Calculated properties

We ran r²SCAN on Eu2BeSiF2 (R3m, rhombohedral) (remark: the magnetic order is undecided) and found that its magnetic moment per atom is 2.33 μB/atom.
When CuI containing 10^16 Li atoms/cm³, grown at 200 °C and anion richness 0.8 (0 = anion-poor, 1 = anion-rich) is calculated with VASP (PBEsol with hybrid band edges), the log10 hole carrier concentration (cm-3) is 18.71, the acceptor energy level is 0.150 eV, the log10 of the compensating charge concentration in cm⁻³ is 16.36 and the solute supersaturation Δμ is -0.485 eV.
We ran r2SCAN solubility by mass action in a pair-diffusion simulation on 20 nm P-doped Si (5×10²⁰ cm⁻³) on In-doped Si (1×10¹⁸ cm⁻³) after annealing at 1250 °C for 0.0035 s and found that its active dopant concentration at the surface is 32.3 10¹⁹ cm⁻³.
When the Os-Al compound OsAl12 (Im-3, cubic) is calculated with r²SCAN, the magnetic moment per atom is 0.00 μB/atom.
We ran r2SCAN+rVV10 on Sr2PCl (Fd-3m, cubic) and found that its theoretical density is 3.39 g cm⁻³, its E_hull (compound itself excluded from the hull) is -30 meV/atom and its atomization energy per atom is 4.16 eV/atom.
When Cs2PdPt2S4 (cesium palladium platinum sulfide) (Fddd, orthorhombic) is calculated with r2SCAN+rVV10, the theoretical density is 6.30 g cm⁻³, the E_hull (compound itself excluded from the hull) is -5 meV/atom and the atomization energy per atom is 4.28 eV/atom.
We ran our DFT code (PBEsol) on ZrO2: monoclinic ZrO2 with 1 N, 1 Ti and 1 H added, and 1 Zr removed, in charge state −2, structure 84a7e1 and found that its energy relative to the starting structure is -2.26 eV.
We ran r2SCAN+rVV10 on the Zr-Bi compound Zr2Bi (I4/mmm, tetragonal) and found that its mean atomic volume is 23.3 Å³ per atom.
When sanmartinite (zinc tungsten oxide) is calculated with r2SCAN+D4, the magnetic moment per atom is 0.00 μB/atom.
When Ge:B ([B] = 10^20.21 cm⁻³) grown at 450 °C is calculated with VASP (PBEsol with hybrid band edges) (remark: an upper limit), the log10 of the compensating charge concentration in cm⁻³ is 12.
We ran VASP (PBEsol with hybrid band edges) on Ge_(1−x)Si_x (x = 20%) doped with 10^19.7 cm⁻³ Ga and grown at 800 °C and found that its log10 hole carrier concentration (cm-3) is 19.70, its log10 of the compensating charge concentration in cm⁻³ is 12.43, its log₁₀ solid solubility (cm⁻³) is 20.44 and its solute supersaturation Δμ is -0.393 eV.
When the Se center in Al48N48 at −1% lattice strain is calculated with VASP (PBEsol, Makov-Payne), the ε(+/−) depth is 0.00101 eV, the correlation energy U of the defect center is 0.390 eV and the E_opt is 0.662 eV.
When BaPtP (barium platinum phosphide) (P213, cubic) (face: (1 1 0)) is calculated with r²SCAN, the (110) surface energy (lowest-energy termination) is 0.70 J m⁻² and the work function Φ of the (110) surface (lowest-energy termination) is 1.85 eV.
When PrTe2Se (Cmcm, orthorhombic) is calculated with optB86b-vdW, the theoretical density is 6.73 g cm⁻³, the E_hull (compound itself excluded from the hull) is 7 meV/atom and the DOS at the Fermi level is 0.18 per eV per atom.
We ran r2SCAN+rVV10 on BaTiO3 (P63/mmc) (no spin) and found that its theoretical density is 5.77 g cm⁻³ and its atomization energy per atom is 6.59 eV/atom. Experiment gives BaTiO3 (P4mm) a density of 6 g/cm³ (300 K).
When Rh6TlSb4 (rhodium thallium antimonide) (P-6m2, hexagonal) is calculated with r²SCAN, the magnetic moment per atom is 0.00 μB/atom.
We ran HSE06+D3 on PbGeP2S6 (P21) and found that its magnetic moment per atom is 0.00 μB/atom.
When strontium selenogallate (Cccm, orthorhombic) is calculated with HSE06+D3, the magnetic moment per atom is 0.00 μB/atom.
We ran HSE with spin-orbit coupling, exact exchange interpolated by composition on In4AsP3 at +1.75% strain and found that its lowest indirect valley (X or L) energy above the direct valley is 0.915 eV.
When Ba2CuO2I (Pmmn, orthorhombic) (gap: HSE06, wavelength: 589, thickness: 500) is calculated with an independent-particle absorption spectrum (r2SCAN+rVV10, shifted to HSE06's gap), the calculated absorption onset relative to the band gap is 0.38 eV, the difference in optical absorption threshold between polarizations is 0.55 eV, the absorption coefficient at 589 nm is 0.00 per μm, the theoretical maximum solar cell efficiency for a film 500 nm thick is 0.3 %, the real refractive index (589 nm) is 1.93 and the refractive-index anisotropy at 589 nm is 0.070.
We ran VASP (PBEsol with hybrid band edges) on BP containing 10^18.6 Be atoms/cm³, grown at 1100 °C and anion richness 0.4 (0 = anion-poor, 1 = anion-rich) (remark: in holes, at the solubility limit) and found that its doping limit in cm⁻³ (log10) is 18.79.
We ran r²SCAN on the (01-12) surface of Pt-Ag compound PtAg2 (P-3m1, trigonal) and found that its vacuum work function is 4.53 eV.
When zircon-type scandium orthoarsenate (I41/amd, tetragonal) is calculated with G0W0@r2SCAN, the smallest direct quasiparticle gap from G0W0 on top of r2SCAN is 6.88 eV and the direct QP gap minus fundamental QP gap (G_0W_0 from r2SCAN) is 0.00 eV.
We ran r²SCAN on Rb2CF6 (I-42m, tetragonal) and found that its mean atomic volume is 17.8 Å³ per atom.
When 4H-SiC, doped with 10^17.3 cm⁻³ Al, grown at 1600 °C with anion share 1 is calculated with our DFT code (r2SCAN) (remark: an upper limit), the log10 of the compensating charge concentration in cm⁻³ is 12.
When the (001) surface of Rb3Cd2Cl7 (rubidium cadmium chloride) (I4/mmm, tetragonal) is calculated with r2SCAN+rVV10, the VBM depth below vacuum (semi-local functional) is 6.42 eV and the electron affinity at the semilocal level is 3.20 eV.
When Th2N2Se (P-3m1, trigonal) is calculated with PET-OMat, on slabs that it relaxed and DFT didn't, the average surface energy of the equilibrium crystal shape from slabs relaxed only with a machine-learning potential is 0.72 J m⁻², the surface area contribution of the main facet family to the equilibrium morphology (slabs optimised with an ML potential alone) is 86 %, the flatness of the Wulff construction from ML-relaxed slabs without DFT relaxation is 1, the Wulff shape elongation (slabs relaxed with an MLIP only) is 1.31 and the sphericity Ψ of the Wulff construction from MLIP-relaxed slabs without DFT relaxation is 0.82.
When LaNBr (C2/m) is calculated with r2SCAN+D4, the mean atomic volume is 24.0 Å³ per atom.
We ran a learned potential, on slabs that it relaxed and DFT didn't on BaYF5 (barium yttrium fluoride) (C2/c, monoclinic) and found that its area-weighted surface energy of the Wulff shape (MLIP-relaxed slabs, no DFT relaxation) is 0.62 J m⁻², its relative area of the predominant {hkl} family on the equilibrium crystal shape (ECS), from MLIP-optimized slabs without DFT reoptimization is 23 %, its equilibrium morphology flatness from MLFF-optimised slabs without DFT re-optimisation is 1.14, its elongation of the Wulff polyhedron based on surface slabs relaxed by a machine-learned force field instead of DFT is 1.17 and its sphericity Ψ of the Wulff construction from slabs optimized with a machine-learned interatomic potential and not with DFT is 0.92.
We ran r2SCAN+U on Ba2FeCrO8 (barium iron chromium oxide) (P21/m, monoclinic) and found that its theoretical density is 4.62 g cm⁻³ and its E_hull (compound itself excluded from the hull) is 61 meV/atom.
We ran r2SCAN+rVV10 on LaPt3B (lanthanum platinum boride) (Pm-3m, cubic) and found that its magnetic moment per atom is 0.00 μB/atom.
When bismuth arsenide (R3m, rhombohedral) is calculated with r2SCAN+rVV10, the ΔH_f is -0.05 eV/atom.